Compound & Symmetry & Theory & Remark & Result & experiment \\
\hline
Sr₄RhSn₁₁O₁₆ (strontium rhodium tin oxide) & P1 & HSE06 & - & computed smallest direct band-gap energy E_g,dir 1.79 eV & - \\
MgIn2N2 & R-3m & HSE06 & - & computed smallest direct band-gap energy E_g,dir 1.19 eV & - \\
Ba₂HfTiO₆ (barium hafnium titanium oxide) & P4mm & HSE06 & - & computed smallest direct band-gap energy E_g,dir 4.09 eV & - \\
AgMgGaSe₃ (silver magnesium gallium selenide) & C222 & HSE06 & - & computed smallest direct band-gap energy E_g,dir 1.60 eV; ρ_calc 4.76 g/cc; ΔE vs. competing phases 24 meV atom⁻¹ & - \\
RbTl3O5 & Pnma & HSE06 & - & computed smallest direct band-gap energy E_g,dir 1.16 eV & - \\
Ruddlesden-Popper Fe₂Sr₃O₆ & - & HSE06 & - & computed smallest direct band-gap energy E_g,dir 3.56 eV; computed electronic band gap E_g with SOC included 3.25 eV & - \\
Tl₂BaSe₂ (thallium barium selenide) & R3̄m & HSE06 & - & computed smallest direct band-gap energy E_g,dir 2.13 eV & - \\
Zn₁₂PbSi₅O₂₄ & P1 & r2SCANh & - & computed smallest direct band-gap energy E_g,dir 3.38 eV; computed electronic band gap E_g with SOC included 3.39 eV; ρ_calc 4.71 g/cc; ΔE vs. competing phases 34 meV atom⁻¹ & - \\
K2AuI & P21/m & HSE06 & - & computed smallest direct band-gap energy E_g,dir 1.71 eV; computed electronic band gap E_g with SOC included 1.42 eV & - \\
MgZnTeSe & P3m1 & HSE06 & - & computed smallest direct band-gap energy E_g,dir 2.60 eV; computed electronic band gap E_g with SOC included 2.30 eV & - \\
β-Ga₂O₃ & C2/m & HSE06 & - & computed smallest direct band-gap energy E_g,dir 4.15 eV & smallest direct gap 4.9 eV (β, ARPES) \\
Mg2PN3 & Cmc21 & HSE06 & - & computed smallest direct band-gap energy E_g,dir 5.78 eV & - \\
Ba₂SiTe₄ & P2₁/m & HSE06 & - & computed smallest direct band-gap energy E_g,dir 1.83 eV & - \\
Pd2ThO4 & I41/a & r²SCAN & - & computed smallest direct band-gap energy E_g,dir 0.81 eV & - \\
MgAl2Te4 & I-4 & HSE06 & - & computed smallest direct band-gap energy E_g,dir 2.98 eV & - \\
hexagonal GaYO₃ & P6₃cm & HSE06 & - & computed smallest direct band-gap energy E_g,dir 4.76 eV & - \\
ordered W₀.₅Mo₀.₅O₃ & Amm2 & HSE06 & - & computed smallest direct band-gap energy E_g,dir 3.00 eV; computed electronic band gap E_g with SOC included 2.87 eV; ρ_calc 5.56 g/cc; ΔE vs. competing phases 3 meV atom⁻¹ & - \\
paralstonite BaCaC₂O₆ & - & r²SCAN & - & computed smallest direct band-gap energy E_g,dir 4.79 eV & - \\
HgBaGeTe₄ & Ama2 & HSE06 & - & computed smallest direct band-gap energy E_g,dir 1.05 eV; computed electronic band gap E_g with SOC included 0.82 eV & - \\
ordered GdI₀.₅Cl₂.₅ & Pm & HSE06 & - & computed smallest direct band-gap energy E_g,dir 3.55 eV & - \\
SrAgP (strontium silver phosphide) & P6₃/mmc & HSE06 & - & computed smallest direct band-gap energy E_g,dir 0.89 eV & - \\
ZnGeAsP & I2₁2₁2₁ & r²SCAN & - & computed smallest direct band-gap energy E_g,dir 1.19 eV & - \\
Ba₂PI & R3̄m & HSE06 & - & computed smallest direct band-gap energy E_g,dir 1.98 eV; computed electronic band gap E_g with SOC included 1.95 eV & - \\
Bi₂TbO₄Cl & P4/mmm & HSE06 & 4f levels left out & computed smallest direct band-gap energy E_g,dir 2.73 eV; computed electronic band gap E_g with SOC included 2.21 eV & - \\